First-principles data

orthorhombic TaTiW2 in Pmmm by vdW-DF → V/N 17.1 Å³/atom
wurtzite GaP in P63mc by r2SCAN+D3(BJ)-ATM → lowest zone-centre optic mode frequency (negative when imaginary) 81.02 cm⁻¹, average high-frequency dielectric constant 9.147, n_∞ (orientational average) 3.024 [measured: GaP (F-43m): electronic permittivity = 9.1 (optical dielectric constant), refractive index = 3.45 (300 K)]